orthorhombic NiPtS2 (space group Pmna), temperature: 300 by Boltzmann equation in the hybrid HSE06 => HSE06-BTE ⟨κ_l⟩ at 300 K 51.20 W m⁻¹ K⁻¹, LTC in the most thermally resistive direction at 300 K from the phonon Boltzmann equation at the HSE06 level 44.99 W m⁻¹ K⁻¹, HSE06 Boltzmann-transport lattice thermal conductivity anisotropy (highest/lowest direction) at 300 K 1.30, mean ratio of phonon linewidth to phonon frequency at 300 K from the Boltzmann equation with HSE06 force constants 0.29 %, κ_C/(κ_P + κ_C) at 300 K (phonon BTE, HSE06) 0.19 %
orthorhombic RbB2PO6 (space group Pna2_1), temperature: 300 by Boltzmann equation in the hybrid HSE06 => HSE06-BTE ⟨κ_l⟩ at 300 K 1.51 W m⁻¹ K⁻¹, LTC in the most thermally resistive direction at 300 K from the phonon Boltzmann equation at the HSE06 level 0.29 W m⁻¹ K⁻¹, HSE06 Boltzmann-transport lattice thermal conductivity anisotropy (highest/lowest direction) at 300 K 10.08, mean ratio of phonon linewidth to phonon frequency at 300 K from the Boltzmann equation with HSE06 force constants 5.96 %, κ_C/(κ_P + κ_C) at 300 K (phonon BTE, HSE06) 23.22 %
SrZn2P2 (space group P-3m1), temperature: 300 by Boltzmann equation in the hybrid HSE06 => HSE06-BTE ⟨κ_l⟩ at 300 K 7.69 W m⁻¹ K⁻¹, LTC in the most thermally resistive direction at 300 K from the phonon Boltzmann equation at the HSE06 level 6.08 W m⁻¹ K⁻¹, HSE06 Boltzmann-transport lattice thermal conductivity anisotropy (highest/lowest direction) at 300 K 1.40, mean ratio of phonon linewidth to phonon frequency at 300 K from the Boltzmann equation with HSE06 force constants 2.15 %, κ_C/(κ_P + κ_C) at 300 K (phonon BTE, HSE06) 1.46 %
Sc3TaS7 (space group R-3), temperature: 300 by Boltzmann equation in the hybrid HSE06 => HSE06-BTE ⟨κ_l⟩ at 300 K 2.08 W m⁻¹ K⁻¹, HSE06 lattice thermal conductivity along the least conductive direction at 300 K 1.73 W m⁻¹ K⁻¹, maximum-to-minimum directional phonon thermal conductivity ratio at 300 K from HSE06 1.3, mean relative phonon linewidth at 300 K (HSE06) 2.6 %, κ_C/(κ_P + κ_C) at 300 K (phonon BTE, HSE06) 12.84 %